DFT results

At the TASK level, V_O near the a-SiO2/a-InGaZnO4 interface (4-coordinated site (all Zn) in amorphous InGaZnO4, 4.3 Å away from interface 2) (remark: one site in one model; a metastable level in HSE06; includes a wider rearrangement of the stack; the same calculation in HSE06 missed its lab check) shows a (+1/0) charge transition level above the a-InGaZnO4 VBM of 1.46 eV.

At the TASK level, an O-vacancy defect with NH added, near the a-Al2O3/a-InGaZnO4 heterointerface (within non-crystalline InGaZnO4, 0.7 Å from interface no. 2) (remark: one site in one model; one charge is only metastable; the glass itself may hold the carrier; the same calculation in HSE06 missed its lab check) shows a (+1/0) charge transition level above the a-InGaZnO4 VBM of -0.09 eV.